| formula | case | method | remark | result |
|---|---|---|---|---|
| amorphous InGaZnO4 (cooled at 270 K/ps) | In atom (bonded to 5 O and 1 H; to 6 O without the defect; 2.21 Å from the defect) at an O vacancy holding one H (charge -1; as H on metal; the missing O was bonded to 2 In, 1 Ga and 1 Zn; nearest metals Ga at 1.8 Å, Zn at 1.9 Å, In at 2.3 Å, In at 3.5 Å and In at 3.6 Å) | LAK on r²SCAN geometries | such values missed their lab check, which had only other elements; a learned potential made the glass; metals trap two of the electrons, and in HSE06 such forms are almost never as stable as charge +1; includes a lasting rearrangement of the glass | ¹¹⁵In nuclear quadrupole coupling constant (C_Q) 200 MHz |
| amorphous In-Ga-Zn oxide (In:Ga:Zn = 3:1:2) | In atom (bonded to 5 O; 2.37 Å from the defect) at interstitial H (charge +1; as a hydroxyl; nearest metals In at 2.4 Å, In at 2.6 Å, In at 2.8 Å, In at 2.9 Å and In at 3.4 Å) | r²SCAN | such values missed their lab check, which had only other elements; a learned potential made the glass | ¹¹⁵In nuclear quadrupole coupling constant (C_Q) -167 MHz; quadrupole asymmetry parameter η 0.56 |
| amorphous In-Ga oxide (In:Ga = 1:1) | In atom (with a share of the trapped electrons; neighbours O at 2.10, 2.16, 2.21 and 2.26 Å; nearest metal Ga at 2.53 Å; 4.94 Å from the defect) at interstitial H (charge -1; as a hydroxyl; nearest metals Ga at 2.6 Å, In at 2.6 Å, In at 2.6 Å, In at 2.7 Å and In at 3.2 Å) | r²SCAN | such values missed their lab check, which had only other elements; a learned potential made the glass; it may ionize in a larger cell; metals trap two of the electrons, and in HSE06 such forms are almost never as stable as charge +1 | ¹¹⁵In nuclear quadrupole coupling constant (C_Q) -375 MHz; quadrupole asymmetry parameter η 0.57 |
| amorphous In-Ga-Zn oxide (In:Ga:Zn = 1:3:2) | In atom (bonded to 5 O; 3.68 Å from the defect) at interstitial H (charge -1; as H on metal; nearest metals Ga at 1.6 Å, Ga at 2.5 Å, Zn at 2.8 Å, Zn at 2.9 Å and Zn at 3.4 Å) | LAK on r²SCAN geometries | such values missed their lab check, which had only other elements; a learned potential made the glass; usually not the lowest form at this charge; includes a lasting rearrangement of the glass | ¹¹⁵In nuclear quadrupole coupling constant (C_Q) -315 MHz |
| In-Ga-Zn oxide (amorphous, 2:2:1 metal atomic ratio) | In atom (neighbours O at 2.01, 2.10, 2.14, 2.21, 2.39 and 2.51 Å; nearest metal Ga at 2.96 Å; 2.54 Å from the defect) at interstitial H (charge +1; as a hydroxyl; nearest metals Zn at 2.3 Å, In at 2.5 Å, Zn at 2.6 Å, In at 2.6 Å and In at 2.8 Å) | LAK on r²SCAN geometries | such values missed their lab check, which had only other elements; a learned potential made the glass | ¹¹⁵In nuclear quadrupole coupling constant (C_Q) 326 MHz; quadrupole asymmetry parameter η 0.70 |
| am-In2O3 | In atom (bonded to 6 O at 2.06 to 2.51 Å), defect-free, quenched sample 3 | LAK on r²SCAN geometries | such values missed their lab check, which had only other elements; a learned potential made the glass | ¹¹⁵In nuclear quadrupole coupling constant (C_Q) 257 MHz |
| In-Ga-Zn oxide (amorphous, 2:1:3 metal atomic ratio) | In atom (bonded to 5 O; 3.08 Å from the defect) (the lower in coupling of 2 such) at an O vacancy holding one H (charge -1; as H on metal; the missing O was bonded to 1 In, 2 Ga and 1 Zn; nearest metals Ga at 1.3 Å, In at 1.7 Å, Zn at 2.7 Å, Ga at 3.1 Å and Zn at 3.3 Å) | r²SCAN | such values missed their lab check, which had only other elements; a learned potential made the glass; metals trap two of the electrons, and in HSE06 such forms are almost never as stable as charge +1 | ¹¹⁵In nuclear quadrupole coupling constant (C_Q) -261 MHz; quadrupole asymmetry parameter η 0.30 |
| In-Ga-Zn oxide (amorphous, 1:1:4 metal atomic ratio) | In atom (bonded to 5 O; 2.77 Å from the defect) at an O vacancy (charge 0; the missing O was bonded to 1 In, 1 Ga and 1 Zn; nearest metals Ga at 1.4 Å, Zn at 1.5 Å, In at 2.8 Å, Ga at 3.3 Å and Zn at 3.5 Å) | LAK on r²SCAN geometries | such values missed their lab check, which had only other elements; a learned potential made the glass | ¹¹⁵In nuclear quadrupole coupling constant (C_Q) -104 MHz |
| In-Ga-Zn oxide (amorphous, 5:1:3 metal atomic ratio) | In atom (bonded to 5 O and 1 H; to 6 O without the defect; 2.05 Å from the defect) at an O vacancy holding one H (charge +1; as H on metal; the missing O was bonded to 3 In and 1 Zn; nearest metals Zn at 1.8 Å, In at 2.2 Å, In at 2.3 Å, In at 2.5 Å and In at 3.6 Å) | HSE06 on r²SCAN geometries | such values missed their lab check, which had only other elements; a learned potential made the glass | ¹¹⁵In nuclear quadrupole coupling constant (C_Q) -241 MHz |
| In-Ga-Zn oxide (amorphous, 1:1:2 metal atomic ratio) | In atom (with a share of the trapped electrons; neighbours O at 2.12, 2.35 and 2.44 Å; nearest metal Zn at 2.85 Å; 2.89 Å from the defect) at interstitial H (charge -1; as a hydroxyl; nearest metals Zn at 2.3 Å, Zn at 2.5 Å, Zn at 2.6 Å, In at 2.9 Å and Zn at 2.9 Å) | HSE06 on r²SCAN geometries | such values missed their lab check, which had only other elements; a learned potential made the glass; it may ionize in a larger cell; metals trap two of the electrons, and in HSE06 such forms are almost never as stable as charge +1; includes a lasting rearrangement of the glass | ¹¹⁵In nuclear quadrupole coupling constant (C_Q) -384 MHz; quadrupole asymmetry parameter η 0.21 |
| amorphous In-Ga-Zn oxide (In:Ga:Zn = 3:1:1) | In atom (bonded to 6 O; 3.75 Å from the defect) at an O vacancy holding one H (charge -1; as H on metal; the missing O was bonded to 2 In and 2 Zn; nearest metals Zn at 2.0 Å, In at 2.3 Å, In at 2.4 Å, Ga at 2.5 Å and Zn at 2.6 Å) | HSE06 on r²SCAN geometries | such values missed their lab check, which had only other elements; a learned potential made the glass; it may ionize in a larger cell; metals trap two of the electrons, and in HSE06 such forms are almost never as stable as charge +1 | ¹¹⁵In nuclear quadrupole coupling constant (C_Q) -199 MHz |
| In-Ga-Zn oxide (amorphous, 5:1:6 metal atomic ratio) | In atom (with a share of the trapped electrons; neighbours O at 2.06, 2.25 and 2.33 Å; nearest metal In at 2.88 Å; 3.65 Å from the defect) at interstitial H (charge -1; as a hydroxyl; nearest metals Zn at 2.4 Å, Zn at 2.5 Å, In at 2.7 Å, Zn at 2.9 Å and Zn at 3.3 Å) | LAK on r²SCAN geometries | such values missed their lab check, which had only other elements; a learned potential made the glass; it may ionize in a larger cell; metals trap two of the electrons, and in HSE06 such forms are almost never as stable as charge +1 | ¹¹⁵In nuclear quadrupole coupling constant (C_Q) -343 MHz; quadrupole asymmetry parameter η 0.31 |
| amorphous In-Ga-Zn oxide (In:Ga:Zn = 1:2:1) | In atom (bonded to 5 O at 2.07 to 2.19 Å), defect-free, quenched sample 2 | HSE06 on r²SCAN geometries | such values missed their lab check, which had only other elements; a learned potential made the glass | ¹¹⁵In nuclear quadrupole coupling constant (C_Q) -231 MHz |
| a-In-Zn-O (cation ratio In:Zn = 1:2) | In atom (bonded to 5 O and 1 H; to 6 O without the defect; 2.16 Å from the defect) at an O vacancy holding one H (charge -1; as H on metal; the missing O was bonded to 4 In; nearest metals In at 1.9 Å, In at 2.2 Å, In at 2.3 Å, In at 2.7 Å and Zn at 2.9 Å) | LAK on r²SCAN geometries | such values missed their lab check, which had only other elements; a learned potential made the glass; it may ionize in a larger cell; metals trap two of the electrons, and in HSE06 such forms are almost never as stable as charge +1 | ¹¹⁵In nuclear quadrupole coupling constant (C_Q) 216 MHz |
| amorphous In-Ga-Zn oxide (In:Ga:Zn = 2:1:2) | In atom (bonded to 4 O; 3.46 Å from the defect) at an O vacancy holding one H (charge +1; as H on metal; the missing O was bonded to 1 In, 1 Ga and 1 Zn; nearest metals Ga at 1.8 Å, Zn at 1.9 Å, In at 2.2 Å, In at 3.5 Å and Ga at 3.5 Å) | LAK on r²SCAN geometries | such values missed their lab check, which had only other elements; a learned potential made the glass | ¹¹⁵In nuclear quadrupole coupling constant (C_Q) 317 MHz |
| amorphous In-Zn oxide (In:Zn = 1:1) | In atom (bonded to 5 O; 2.85 Å from the defect) at interstitial H (charge +1; as a hydroxyl; nearest metals Zn at 2.3 Å, Zn at 2.5 Å, In at 2.7 Å, Zn at 2.7 Å and In at 2.9 Å) | r²SCAN | such values missed their lab check, which had only other elements; a learned potential made the glass; includes a lasting rearrangement of the glass | ¹¹⁵In nuclear quadrupole coupling constant (C_Q) -231 MHz; quadrupole asymmetry parameter η 0.75 |
| a-In-Zn-O (cation ratio In:Zn = 5:1) | In atom (bonded to 6 O; 3.93 Å from the defect) at interstitial H (charge +1; as a hydroxyl; nearest metals In at 2.6 Å, In at 2.7 Å, In at 2.7 Å, In at 2.8 Å and In at 3.0 Å) | LAK on r²SCAN geometries | such values missed their lab check, which had only other elements; a learned potential made the glass | ¹¹⁵In nuclear quadrupole coupling constant (C_Q) 223 MHz |
| In-Ga-Zn oxide (amorphous, 2:1:1 metal atomic ratio) | In atom (bonded to 5 O; to 6 O without the defect; 3.52 Å from the defect) at an O vacancy holding one H (charge +1; as H on metal; the missing O was bonded to 1 In and 2 Ga; nearest metals In at 1.9 Å, Ga at 2.4 Å, Ga at 2.7 Å, Zn at 3.2 Å and Zn at 3.3 Å) | r²SCAN | such values missed their lab check, which had only other elements; a learned potential made the glass | ¹¹⁵In nuclear quadrupole coupling constant (C_Q) -203 MHz; quadrupole asymmetry parameter η 0.59 |
| a-In-Zn-O (cation ratio In:Zn = 2:1) | In atom (bonded to 5 O; 2.66 Å from the defect) at an O vacancy holding two H (charge 0; as two H on metals; the missing O was bonded to 4 In; nearest metals In at 2.1 Å, In at 2.2 Å, In at 2.7 Å, In at 3.0 Å and In at 3.5 Å) | HSE06 on r²SCAN geometries | such values missed their lab check, which had only other elements; a learned potential made the glass; the structure isn't a minimum in HSE06 | ¹¹⁵In nuclear quadrupole coupling constant (C_Q) 257 MHz |
| amorphous In-Ga-Zn oxide (In:Ga:Zn = 4:2:3) | In atom (bonded to 6 O at 2.11 to 2.37 Å), defect-free, quenched sample 3 | r²SCAN with semicore states | such values missed their lab check, which had only other elements; a learned potential made the glass | ¹¹⁵In nuclear quadrupole coupling constant (C_Q) -169 MHz |
| In-Ga-Zn oxide (amorphous, 10:1:1 metal atomic ratio) | In atom (bonded to 5 O at 2.12 to 2.28 Å), defect-free, quenched sample 4 | r²SCAN with semicore states | such values missed their lab check, which had only other elements; a learned potential made the glass | ¹¹⁵In nuclear quadrupole coupling constant (C_Q) 112 MHz |
| amorphous In-Ga oxide (In:Ga = 3:1) | In atom (bonded to 6 O at 2.10 to 2.25 Å), defect-free, quenched sample 3 | r²SCAN with semicore states | such values missed their lab check, which had only other elements; a learned potential made the glass | ¹¹⁵In nuclear quadrupole coupling constant (C_Q) 149 MHz |
| amorphous In-Ga oxide (In:Ga = 2:1) | In atom (bonded to 6 O; 3.62 Å from the defect) at interstitial H (charge -1; as H on metal; nearest metals In at 1.9 Å, Ga at 2.4 Å, In at 2.6 Å, Ga at 2.9 Å and In at 3.0 Å) | r²SCAN | such values missed their lab check, which had only other elements; a learned potential made the glass; usually not the lowest form at this charge | ¹¹⁵In nuclear quadrupole coupling constant (C_Q) 229 MHz; quadrupole asymmetry parameter η 0.69 |